Simulation summary

When wurtzite zinc oxide [#186] is calculated with PBEsol (partly with r2SCAN force constants) (remark: the longest shear waves are probably too slow), the directionally averaged slow transverse sound velocity is 2.36 km s⁻¹ and the directionally averaged fast transverse sound velocity is 2.68 km s⁻¹. When the reaction Al(Me-amd)(CH3)* → Al(CH3)* + Me-amd* on Rh(111) (Me-amd: N,N'-dimethylacetamidinate) is calculated with harmonic transition-state theory on optB88-vdW//rev-vdW-DF2 (remark: the same calculation in rev-vdW-DF2 missed its lab check on barriers), the log10 k_f(200 °C) in s⁻¹ is 9.1, the log10 k_f(300 °C) in s⁻¹ is 9.9, the log10 k_f(400 °C) in s⁻¹ is 10.5 and the log10(k_rev/s⁻¹) at 300 °C, per site at unit coverages is 10.8. When a Ga atom (bonded to 4 O; 3.06 Å from the defect) at interstitial H (charge -1; as H on metal; nearest metals Ga at 1.6 Å, Zn at 1.7 Å, Ga at 3.1 Å, Ga at 3.1 Å and Ga at 3.1 Å) in a-InGaZnO4 at a low density of 5.53 g/cm³ is calculated with LAK on r2SCAN geometries (remark: such values missed their lab check; a learned potential made the glass; usually not the lowest form at this charge), the C_Q (e²qQ/h) of ⁷¹Ga is 16.1 MHz. We ran HISS on oxygen vacancy in amorphous Ga–Zn–O (Ga:Zn = 1:1) (number of atoms: 162, sample index: 5, Fermi level: CBM, reference: ½O2) (remark: a learned potential made the glass; not checked against measurements; corrected for the glass's own relaxation) and found that its formation energy E^f[X^q] of the lowest-energy site, q = +2 is 4.41 eV and its formation energy E^f[X^q] of the lowest-energy site, q = 0 is 3.32 eV. When heavily germanium-doped In2O3 (Ia-3) with 6.25% indium-site substitution (1.9×10²¹ cm⁻³) (r2SCAN cell dimensions of the dopant-free crystal, periodic neutral dopants on 6-coordinate sites with O ligands, local point group -3, spin-orbit effects excluded) is calculated with HSE06 on r2SCAN geometries (remark: not checked against measurements; another form is close in energy, and other methods may prefer it), the Fermi level referenced to the CBM in the charged, jellium-compensated undoped cell with as many conduction electrons is 1.774 eV. When RuO4 adsorbed on a full inhibitor layer of butyltrihydroxysilane (bound by Si(nBu)(OH)3 → SiC4H11O3* + H*; 2.8 per nm²) on methylated a-SiO2 representing SiOCH, with surface densities of 2.8 nm⁻² for Si-CH3 and 1.4 nm⁻² for OH (A = 1.45 nm² per cell) is calculated with transition-state theory on rev-vdW-DF2//r2SCAN+rVV10 (remark: not checked against measurements; one patch of a glass that a learned potential made; the slab may have a lower form; with estimated vibrations), the activation energy for molecular desorption from the Arrhenius equation at 250 °C is 0.31 eV, the log10 k_des (k_des in s⁻¹) for desorption of the intact molecule at 150 °C is 11.7, the log10 k_des (k_des in s⁻¹) for desorption of the intact molecule at 250 °C is 12.4 and the log10 k_des (k_des in s⁻¹) for desorption of the intact molecule at 350 °C is 12.9. We ran LC-ωPBE-D3(BJ)/SMD//B3LYP-D4 on the wet-etch step in which aqueous F⁻ breaks the Sc-O bond of the Sc2O3 cluster model Sc(OH)F(H2O)-OSc(OH)2(H2O) (3 additional explicit water molecules, 1 M etchant, pathway in which the metal first binds the incoming group) (remark: this method missed its lab check; includes the metal's uptake of water; the metal may hold too few waters; forms with a further bridge, which can be much lower, were left out) and found that its ΔG_RC relative to isolated reactants (T = 25 °C) is -46.9 kJ mol⁻¹, its ΔG_TS1 relative to the sum of the isolated reactants (Sc–F bond making, T = 25 °C) is -8.1 kJ mol⁻¹, its ΔG of the intermediate vs. separated reactants (bond intact, new ligand other than H2O on the metal, 25 °C) is -75.0 kJ mol⁻¹, its G(TS2) − G(separated reactants) for the Sc–O bond-breaking step at 25 °C is -25.3 kJ mol⁻¹ and its relative Gibbs energy of the post-reaction complex (25 °C, separated reactants as zero) is -49.5 kJ mol⁻¹. We ran rev-vdW-DF2 on Al(acac)(CH3)2 on the Ru(10-15) surface (acac: acetylacetonate) (remark: some starts fell apart, so it may be short-lived) and found that its adsorption-induced change in zero-point energy is -0.08 eV, its q_ads (Bader) is -0.13 e, its work function change upon adsorption at one adsorbate per 1.69 nm² is -0.64 eV and its upper end of the adsorbate's harmonic vibrational spectrum is 3069 1/cm. When the gas-phase DEA reaction YF2 + e⁻ → YF⁻ + F is calculated with CCSD(T)//ωB97X-D3(BJ) (remark: not checked against measurements), the thermodynamic energy threshold E_thr at 0 K is 5.93 eV. We ran DFT (r2SCAN) on C on Si's site next to interstitial C in diamond cubic Si [Fd-3m] (charge 0, D2d symmetry, local vibrational mode: the highest of 3, mainly a stretch of C-C) (remark: the ground state's spin is unsure) and found that its Δω_harm (¹²C→¹³C at both defect C atoms) is -45.1 1/cm. We ran HSE06 ΔSCF on r2SCAN geometries on a Zn atom (neighbours O at 1.93, 1.98 and 2.01 Å; H at 1.68 Å; nearest metal In at 2.98 Å; 1.68 Å from the defect) at interstitial H (charge -1; as H on metal; nearest metals Zn at 1.7 Å, In at 1.9 Å, Ga at 2.4 Å, Zn at 3.2 Å and In at 3.3 Å) in amorphous 3:1:2 indium-gallium-zinc oxide (remark: not checked against measurements; a learned potential made the glass; usually not the lowest form at this charge; without the cell's charged background, about 0.2 eV higher per unit of positive charge) and found that its ΔE_B(Zn 2p) with respect to the pristine-film Zn average is -0.07 eV. When wurtzite GaN doped with Sc (50% of all cation sites), with the dopants filling adjacent c-planes in sequence (variable-cell relaxation to zero stress, Ga24Sc24N48 supercell) is calculated with r2SCAN+rVV10, the lattice parameter a is 3.336 angstrom and the c-axis length is 5.309 angstrom.